Computed values

We ran G₀W₀@r²SCAN, with spin-orbit coupling where it matters, averaged at 300 K, over all directions on chalcopyrite ZnGeAs2 (start: r²SCAN, carriers: holes) and found that its average effective mass of holes in one-shot GW is 0.33 m0. Experiment gives it a hole mass of 0.4 m_e (chalcopyrite). We ran G₀W₀@r²SCAN, with spin-orbit coupling where it matters, averaged at 300 K, over all directions on BeAl2S4 [Pnma] (start: r²SCAN, carriers: holes) and found that its average effective mass of holes in one-shot GW is 1.68 m0. We ran G₀W₀@r²SCAN, with spin-orbit coupling where it matters, averaged at 300 K, over all directions on Cd2Sc3SbS8 [R-3m] (start: r²SCAN, carriers: holes) and found that its average effective mass of holes in one-shot GW is 0.66 m0. We ran G₀W₀@r²SCAN, with spin-orbit coupling where it matters, averaged at 300 K, over all directions on SiC [P6_3] (start: r²SCAN, carriers: holes) and found that its average effective mass of holes in one-shot GW is 0.64 m0. When SiC (phase not stated) is measured, the hole mass is 1 m_e (mean value). When anatase HfO2 is calculated with G₀W₀@r²SCAN, with spin-orbit coupling where it matters, averaged at 300 K, over all directions, the average effective mass of holes in one-shot GW is 1.75 m0. We ran G₀W₀@r²SCAN, with spin-orbit coupling where it matters, averaged at 300 K, over all directions on SnTa2O6 [Pbcn] (start: r²SCAN, carriers: holes) and found that its average effective mass of holes in one-shot GW is 3.89 m0. When Mg2InSbTe2 [P3m1] (start: r²SCAN, carriers: holes) is calculated with G₀W₀@r²SCAN, with spin-orbit coupling where it matters, averaged at 300 K, over all directions, the average effective mass of holes in one-shot GW is 0.22 m0. When Mg2GaSbTe2 [P3m1] (start: r²SCAN, carriers: holes) is calculated with G₀W₀@r²SCAN, with spin-orbit coupling where it matters, averaged at 300 K, over all directions, the average effective mass of holes in one-shot GW is 0.22 m0.